When In2CuSe4 [Fd-3m, cubic] (spin-orbit: if heavy) is calculated with r²SCAN, the r2SCAN electron-phonon resistivity at room temperature in the lowest-resistivity direction, including any SOC correction is 44.92 μΩ cm, the resistivity anisotropy ρ_max/ρ_min (r2SCAN, with any spin-orbit correction) is 1.00, the ρph(77 K) from Ziman's formula (r2SCAN, with any SOC correction) is 8.27 μΩ cm, the r2SCAN phonon-limited temperature coefficient of resistivity α at room temperature with any correction for spin-orbit coupling is 0.352 % per K, the τ_Drude (300 K, r2SCAN, SOC-corrected where applicable) is 22.4 fs and the r2SCAN plasma frequency is 2.21 eV.

We ran r²SCAN on VAs6O12 [R-3, rhombohedral] and found that its V/N is 14.3 Å^3/atom.